r²SCAN, with independent particles run on Hf4ZnSe8 (No. 216) finished: k_film(193 nm) = 2.08, 193 nm refractive index (RI) of the film = 2.25, absorber thickness for OD = 3 at λ = 193 nm = 50 nm
r²SCAN run on Cu3Pd (No. 139), (116) surface finished: electron work function = 4.70 eV
vdW-DF-cx run on MoIn2S2 (No. 194) finished: ΔEf = -0.53 eV/atom
r²SCAN run on CdCu2SiS4 (No. 7), (010) surface finished: E_vac − E_VBM = 5.07 eV
r²SCAN run on GaMg2BiO6 (No. 146) finished: volume = 11.0 A^3/atom
strained cells' levels (r²SCAN, without spin-orbit coupling) run on BiRh3NiY4Te3 (No. 160), temperature: 600, bands: hse06, carriers: holes, doping: 19 finished: DP constant for holes = 2.6 eV
r²SCAN run on TaHfN2 (No. 194) finished: density ρ = 14.57 g/cc, energy above the convex hull of competing phases = 169 meV per atom, cohesive energy = 7.45 eV/atom, DOS at the Fermi level = 0.45 per eV per atom
r²SCAN run on PbZn11 (No. 141) finished: magnetic moment per atom = 0.00 Bohr magnetons per atom